Calculated properties

PBEsol run on ordered Hf0.25Zr0.5Ti0.25S2 [#38] finished: formation energy = -1.43 eV/atom
LDA run on tin carbide [#187] finished: formation energy = 1.64 eV/atom
LDA run on Mo2Al [#225] finished: formation energy = 0.91 eV/atom
rev-vdW-DF2 run on TaWSe4 [#10] finished: formation energy = -0.54 eV/atom
optB88-vdW run on ZnSiN2 [R-3m] finished: formation energy = -0.64 eV/atom
SevenNet-l3i5 (machine-learned potential) run on BiAlPAs [Pmm2] finished: formation energy = -0.11 eV/atom
LDA run on GaBAsSb [Pmm2] finished: formation energy = 0.17 eV/atom
PBE run on PrMn2C2 [#70] finished: formation energy = -0.18 eV/atom
revPBE run on t-hafnium oxide finished: formation energy = -3.33 eV/atom; vs expt.: HfO2 (phase not stated): formation enthalpy -271 kcal/mol (298 K)
r²SCAN+rVV10 run on AlNbC2 [P-6] (remark: doubtful: it includes the strain energy of another functional's geometry) finished: formation energy = 0.37 eV/atom
PBE+D3(BJ) run on ordered In0.5Ga0.5Se [#6] finished: formation energy = -0.51 eV/atom
PBEsol run on GeBiSbSe4 [#119] finished: formation energy = -0.19 eV/atom
PBEsol run on WSe3 [P6/mmm] finished: formation energy = 0.21 eV/atom
MACE-MPA-0 (machine-learned potential) run on ScB3P4 [Amm2] (remark: doubtful: it includes the strain energy of another functional's geometry) finished: formation energy = 0.20 eV/atom
SevenNet-l3i5 (machine-learned potential) run on IrCu [C2/m] finished: formation energy = 0.42 eV/atom
r²SCAN run on LaYSc2O6 [P-3m1] finished: formation energy = -3.82 eV/atom
PBE run on CoPd [#221] finished: formation energy = 0.19 eV/atom
PET-OMat-S (machine-learned potential) run on Au2AgSn [#187] finished: formation energy = -0.05 eV/atom
SevenNet-l3i5 (machine-learned potential) run on α-TiO [C2/m] finished: formation energy = -2.50 eV/atom; vs expt.: formation enthalpy -542.66 kJ/mol, or -2.8121 eV/atom (alpha)
PBEsol run on TiSSe, sheet (remark: doubtful: it includes the strain energy of another functional's geometry) finished: formation energy = -1.23 eV/atom
revPBE run on CrMn3O6 [#146] (remark: doubtful: it includes the strain energy of another functional's geometry) finished: formation energy = -1.60 eV/atom
PET-OMat-S (machine-learned potential) run on Pt3Ga3BC [#38] finished: formation energy = 0.33 eV/atom
PBE+D3(BJ) run on beryllium sulfate [#216] finished: formation energy = -1.81 eV/atom; vs expt.: BeSO4 (α, I-4): formation enthalpy -288.05 kcal/mol (298 K)
PBEsol run on TeMoO6 [#127] (remark: doubtful: it includes the strain energy of another functional's geometry) finished: formation energy = -1.41 eV/atom
PBE run on ordered W0.5Mo0.5N [#194] finished: formation energy = -0.28 eV/atom
r²SCAN+D3(BJ) run on cubic perovskite strontium stannate (remark: doubtful: it includes the strain energy of another functional's geometry) finished: formation energy = -2.55 eV/atom
PBE run on fluorite-type LuH2 [Fm-3m] (remark: doubtful: it includes the strain energy of another functional's geometry) finished: formation energy = -0.69 eV/atom; vs expt.: formation enthalpy -49.5 kcal/mol, or -0.716 eV/atom (from dissociation pressures)
PBEsol run on MgCu2SnS4 [I-4] finished: formation energy = -0.63 eV/atom
PET-OMat-S (machine-learned potential) run on indium monoselenide, two-dimensional crystal finished: formation energy = -0.53 eV/atom
LDA run on InAl2NAs2 [#119] finished: formation energy = -0.45 eV/atom
r²SCAN run on indium phosphide [#194] (remark: doubtful: it includes the strain energy of another functional's geometry) finished: formation energy = -0.04 eV/atom; vs expt.: InP (F-43m): formation enthalpy -88.7 kJ/mol (298 K)
r²SCAN run on HfTiC2 [P4/mmm] finished: formation energy = -1.04 eV/atom